DFT-PBEsol gives Cl diffusion along the Σ5 (210)[001] symmetric tilt grain boundary in fcc Ir (remark: the same calculation in r2SCAN missed its lab check) a migration barrier of the pair of substitutional Cl and a vacancy on Ir sites (along [001]) of 2.14 eV, a migration barrier of the pair of substitutional Cl and a vacancy on Ir sites (along [1-20]) of 2.75 eV, a migration barrier of the Cl interstitial or interstitialcy (along [001]) of 0.68 eV and a migration barrier of the Cl interstitial or interstitialcy (along [1-20]) of 1.59 eV.

DFT (r2SCAN) gives Cl diffusion along the coherent interface of Ir(111) with Ru(0001) (matched at 1:1 surface cells, rotated by 0°, Ru strained by 0.5% and 0.5%) (remark: this method missed its lab check; an idealized interface) a migration barrier of the pair of substitutional Cl and a vacancy on Ir sites (along [-101]) of 3.15 eV and a migration barrier of the pair of substitutional Cl and a vacancy on Ir sites (along [1-21]) of 3.15 eV.